DFT results

| Formula | Space group | Case | Method | Remark | Result |
|---|---|---|---|---|---|
| sodium aluminum dioxide | I-42d, no. 122 | - | DFT-r2SCAN | - | net moment 0.00 μB per atom |
| BiReO4 | Cmcm, no. 63 | - | DFT-r2SCAN | - | net moment 0.00 μB per atom |
| Li6TaTe3SeI3 | R3, no. 146 | - | DFT-r2SCAN | - | energy of formation -1.08 eV per atom |
| Sc2TaB6 | P6/mmm | - | DFT-r2SCAN | - | shear modulus 245 GPa; Young's modulus 547 GPa |
| LiTiO2 | I41/amd, no. 141 | - | PBEsol, Reuss's bound at 300 K | - | Reuss bulk modulus at 300 K by PBEsol 165.7 GPa |
| VIrGe | F-43m, no. 216 | temperature: 300 | DFT-r2SCAN | - | lattice thermal conductivity in its best direction at 300 K by the Boltzmann equation in r2SCAN 34.20 W/(m K); mean lattice thermal conductivity with one isotope of each element at 300 K by the Boltzmann equation in r2SCAN 35.06 W/(m K); share of the heat-carrying phonons' scattering that is by four-phonon collisions in r2SCAN at 300 K 3 %; free path beyond which half of the heat is carried at 300 K by the Boltzmann equation in r2SCAN 102.5 nm; lattice thermal conductivity along a at 300 K by the Boltzmann equation in r2SCAN 34.20 W/(m K); lattice thermal conductivity along b at 300 K by the Boltzmann equation in r2SCAN 34.20 W/(m K) |
| CaRhIr | Imma | - | DFT-r2SCAN | - | net moment 0.00 μB per atom |
| Li4C4Sb | P21/m, no. 11 | - | DFT-PBEsol | - | shear modulus 48 GPa; Young's modulus 121 GPa |
| TaPt2 | Cmcm, no. 63 | spin-orbit: if heavy | the bands' velocities (r2SCAN, with PBEsol's spin-orbit correction) | - | plasma energy in r2SCAN 4.08 eV |
| WMoO2(OH)2 | P-1, no. 2 | - | r2SCAN+U | - | spin-phonon shift at Γ 70 cm⁻¹; lowest optical vibration at Γ in either order 102 cm⁻¹ |
| CsZnSb | I4/mmm | - | DFT-HSE06 | - | calculated least direct gap 1.49 eV; calculated band gap with spin-orbit coupling 1.13 eV |
| Cu2Si2O5 | I4/mmm, no. 139 | - | r2SCAN+U | - | net moment 0.00 μB per atom |
| PdPtSe2 | P42/m, no. 84 | (120) slab | DFT-r2SCAN | - | surface energy 0.82 J/m² |
| PtVO4 | C2/m, no. 12 | - | r2SCAN+U | the magnetic order is undecided | largest atomic moment 0.79 μB; magnetisation 0.00 T; lead of parallel spins over the best other order 0.0 meV per magnetic atom |
| magnesium thioaluminate | I-4, no. 82 | - | DFT-r2SCAN | - | bulk modulus 45 GPa |
| Mg4GeSi | Cmmm, no. 65 | - | DFT-r2SCAN | - | density 2.22 g/cm³; energy above competing phases 217 meV/atom; cohesive energy 2.63 eV/atom; states at Fermi level 0.09 per eV per atom |
| Cr2ZrVO6 | R3 | temperature: 300 | Boltzmann equation in r2SCAN | without scattering by spins | mean lattice thermal conductivity at 300 K by the Boltzmann equation in r2SCAN 15.36 W/(m K); lattice thermal conductivity in its worst direction at 300 K by the Boltzmann equation in r2SCAN 14.22 W/(m K); ratio of the best direction's lattice thermal conductivity to the worst's at 300 K by the Boltzmann equation in r2SCAN 1.24 |
| RbBaAsSe4 | Pnma, no. 62 | (210) slab | r2SCAN+rVV10 | - | surface energy 0.26 J/m² |
| Cs2RbTa3O6(BO3)2 | Amm2, no. 38 | - | DFT-r2SCAN | - | net moment 0.00 μB per atom |
| Mo2Os7C | P-6m2, no. 187 | - | DFT-r2SCAN | - | volume 13.5 Å³ per atom |
| Re6Ir | P63/m, no. 176 | spin-restricted | DFT-r2SCAN | - | energy of formation -0.12 eV per atom |
| lead orthostannate | Pbam, no. 55 | temperature: 300 | Boltzmann equation in PET-MAD, on a structure that the potential relaxed and DFT didn't | - | share of the lattice thermal conductivity that is tunnelling between modes at 300 K by the Boltzmann equation in a learned potential 10.43 %; share of the heat-carrying phonons' scattering that is by four-phonon collisions at 300 K by the Boltzmann equation in a learned potential 14.8 %; free path beyond which half of the heat is carried at 300 K by the Boltzmann equation in a learned potential 18.4 nm; lattice thermal conductivity along a at 300 K by the Boltzmann equation in a learned potential 2.07 W/(m K); lattice thermal conductivity along b at 300 K by the Boltzmann equation in a learned potential 2.03 W/(m K); lattice thermal conductivity along c at 300 K by the Boltzmann equation in a learned potential 2.91 W/(m K) |
| Pr2Sc3S6 | C2/m, no. 12 | - | r2SCAN+rVV10 | 4f levels left out | calculated band gap 0.00 eV |
| vanadium(II) sulfide | P63/mmc, no. 194 | - | r2SCAN+rVV10 | - | net moment 0.00 μB per atom |
| Sc2H2S | P-3m1, no. 164 | - | phonons alone in r2SCAN, at 300 K | - | mean free path of electrons at 300 K in r2SCAN 17.6 nm |
| SrYMgFeO6 | Pc, no. 7 | - | r2SCAN+U | - | volume 11.2 Å³ per atom |
| CrVF4 | C2/m, no. 12 | - | r2SCAN+U | - | bulk modulus 95 GPa |
| Fe3Co3Ni2 | Pmmm, no. 47 | - | DFT-r2SCAN | - | largest atomic moment 3.08 μB; magnetisation 2.03 T; size of the spin polarisation at Fermi level 62 %; lead of parallel spins over the best other order 94 meV per magnetic atom |
| TlScZr2Se6 | R-3, no. 148 | - | r2SCAN+rVV10 | - | shear modulus 16 GPa; Young's modulus 41 GPa |
| zircon-type tantalum orthoborate | - | - | r2SCANh | - | electronic permittivity 4.56; lowest optical vibration at Γ 165 cm⁻¹; highest vibration at Γ, with the longitudinal shift 1187 cm⁻¹ |
| Ge2SeS | P21/m | carriers: electrons | DFT-HSE06 | - | least vertical distance from the electrons' band to the next, near its edge, in HSE06, up to 5 eV 0.00 eV; limited density-of-states mass of the electrons in HSE06 0.79 mₑ |
| Gd7ScMo6O30 | R-3, no. 148 | - | r2SCAN+U | - | density 6.79 g/cm³; energy above competing phases 37 meV/atom |